- Pb6C5 [C2/m, no. 12]: MS2 mean density of states in a window of roughly ±0.4 eV centred on E_F 0.409 states/eV per atom
- Hf2VN3 [P-3m1, no. 164], +2.4% (11-20) biaxial strain: LDA mean density of states in a window of roughly ±0.4 eV centred on E_F 0.470 states/eV per atom
- alpha-titanium aluminum carbide 312, -2% (0001) biaxial strain: LDA (remark: doubtful: the average over energy may be far from the value at the Fermi level itself, and can even change the other way) mean density of states in a window of roughly ±0.4 eV centred on E_F 0.344 states/eV per atom
- HgS (mercury sulfide) [P3121, no. 152]: PBEsol (remark: doubtful) mean density of states in a window of roughly ±0.4 eV centred on E_F 0.266 states/eV per atom